Within r2SCAN, an O atom (bonded to 1 In, 1 Ga and 1 Zn at 1.83 to 2.12 Å) in amorphous In-Ga-Zn-O (In:Ga:Zn = 1:1:2) (defect-free, quenched sample 3) (remark: such values missed their lab check; a learned potential made the glass) is found to have a ¹⁷O quadrupolar coupling constant C_Q of 5.62 MHz and an asymmetry parameter of the nuclear quadrupole interaction of 0.20.
Within optB88-vdW//rev-vdW-DF2, orthorhombic palladium monosilicide (remark: not checked against measurements; counts from a falsely ferromagnetic state of an element) is found to have a free energy of formation at 200 °C from harmonic phonons of -0.460 eV/atom, a free energy of formation at 300 °C from harmonic phonons of -0.462 eV/atom and a free energy of formation at 400 °C from harmonic phonons of -0.464 eV/atom.
a neutral Fe atom interacting with a neutral Rh atom in vacuum (lowest electronic state found, classical scattering by the repulsive part of the potential, by centre-of-mass energy) was studied in scalar-relativistic CCSD(T) (remark: not checked against measurements; less sure, as one determinant describes the pair poorly), where its diffusion cross section at 100 eV equals 3.68 Å², its diffusion cross section at 300 eV equals 2.39 Å², its diffusion cross section at 1000 eV equals 1.37 Å² and its diffusion cross section at 3000 eV equals 0.738 Å².
the reaction AlH3(N(CH3)3)* → AlH2(N(CH3)3)* + H* on Al/Ni-terminated NiAl(110) precovered with 6.4 Cl per nm² (0.94 nm² cell) was studied in rev-vdW-DF2 (remark: this method missed its lab check on clean surfaces' barriers; the layer rearranges into a higher form than its reference, and a lower one may exist; the search may have missed a lower arrangement of the layer), where its forward activation barrier from the adsorbed reactant equals 0.27 eV, its TS energy vs. gas-phase reactant equals -2.40 eV and its ETS(covered) − ETS(clean), both relative to the gas phase equals -0.55 eV.
Within r²SCAN on rescaled PBEsol geometries, an isolated 1.2 nm thick (110) slab of cobalt aluminide (space group Pm-3m, No. 221) (6 atomic layers, with 8.9 Cl atoms/nm² adsorbed in an ordered layer on the top face) (remark: this method missed its lab check on elements' work functions) is found to have a WF (avg. of top and bottom faces) of 4.99 eV.
Within r²SCAN on r²SCAN+rVV10 geometries, a C atom (in C2H5; bonded to 3 H and C) of reacted C2H4 (turned into C2H5 (with H from the slab, on Si)) on Si(110):H with a single H on every topmost Si atom (coverage 0.80 per nm²) (remark: other products may be lower) is found to have a Bader effective charge of carbon in the ground state of 0.12 e, a Q_Bader of C (final state, incl. core-hole charge) of -1.10 e and an extra electrons in the adsorbate's Bader volumes with the core hole relative to the ground state (overestimate of charge transfer) of 0.20.
O_i in gallium(III) nitride (neutral, 1e20 defects/cm³) was studied in r²SCAN + T-matrix and Boltzmann transport (remark: this method missed its lab check; rough, as an atom is too loosely held to be harmonic), where its mean phonon-defect scattering rate τ⁻¹ at a frequency of 1 THz equals 0.54 ns⁻¹, its mean phonon-defect scattering rate τ⁻¹ at a frequency of 1.5 THz equals 3.8 ns⁻¹, its mean phonon-defect scattering rate τ⁻¹ at a frequency of 2 THz equals 21 ns⁻¹, its mean phonon-defect scattering rate τ⁻¹ at a frequency of 3 THz equals 130 ns⁻¹, its mean phonon-defect scattering rate τ⁻¹ at a frequency of 4 THz equals 53 ns⁻¹ and its mean phonon-defect scattering rate τ⁻¹ at a frequency of 6 THz equals 44 ns⁻¹.
The reaction GeH4 → GeH3* + H* (with the H going to the surface's O) on amorphous HfO2 film surface with an areal OH density of 6.7/nm² (1.19 nm² cell) was studied in r²SCAN+rVV10 (remark: one patch of a glass that a learned potential made; other bonds change too), where its length of the new H-O bond in the product equals 1.00 Å and its length of the new Ge-Hf bond in the product equals 3.01 Å.
the reaction Mo(N(CH3)2)2* → Mo(N(CH3)2)* + N(CH3)2* on Si-terminated hexagonal MoSi2(10-11) was studied in harmonic transition-state theory on rev-vdW-DF2 (remark: this method missed its lab check on barriers; only an estimate, as no saddle converged), where its decadic logarithm of the forward rate coefficient in s⁻¹ at 200 °C equals 8.4, its decadic logarithm of the forward rate coefficient in s⁻¹ at 300 °C equals 9.2, its decadic logarithm of the forward rate coefficient in s⁻¹ at 400 °C equals 9.8 and its log₁₀(k_−1/s⁻¹), reverse step, per site with θ = 1 for each reacting adsorbate, T = 300 °C equals 6.7.
SiH3N(CH3)2 bound to the Si-terminated (210) face of HfSi (unit cell with b < c < a) was studied in r²SCAN+rVV10//rev-vdW-DF2 (remark: the same calculation in rev-vdW-DF2 missed its lab check on binding energies), where its Gibbs free energy change on adsorption (harmonic) at 200 °C and 10 Pa equals -0.46 eV, its Gibbs free energy change on adsorption (harmonic) at 300 °C and 10 Pa equals -0.17 eV and its Gibbs free energy change on adsorption (harmonic) at 400 °C and 10 Pa equals 0.12 eV.
The reaction Ru(tmm)(CO)3 → C7H5O3Ru* + H* (by C-H scission; Ru(tmm)(CO)3 = tricarbonyl(trimethylenemethane)ruthenium) at a full inhibitor layer of trimethoxy(propyl)silane (bound by Si(nPr)(OMe)3 → SiC5H13O2* + CH2O* + ½ H2; 2.0 per nm²) on bare Mo(110) (1.54 nm² cell, gas at 10 Pa) was studied in transition-state theory on rev-vdW-DF2//r²SCAN+rVV10 (remark: not checked against measurements; an unconfirmed saddle; with estimated vibrations), where its Arrhenius activation energy at 250 °C, relative to the adsorbed state equals 0.67 eV, its log10 of the forward rate constant from the adsorbed state (s⁻¹) at 250 °C equals 4.2, its log10 of the back-reaction rate constant in s⁻¹ at 250 °C equals 6.9 and its decadic logarithm of the reaction probability per incident molecule at 250 °C equals -8.8.
gaseous HfCpCl3 was studied in PBE0-D3(BJ), where its r_min(Hf–C) from the Hf center to the ligand equals 2.472 Å, its maximum hafnium-carbon bond distance, central atom to ligand equals 2.481 Å, its Hf-Cl bond length (central atom to ligand) equals 2.337 Å, its partial charge on the central Hf from intrinsic atomic orbitals equals 1.23 e and its Bader charge on the central Hf equals 2.35 e.